Simulation summary

Pd-Au-Ag-In compound Pd₄Au₃Ag₂In₃ (space group P-3m1) by r²SCAN -> ΔHf -0.32 eV/atom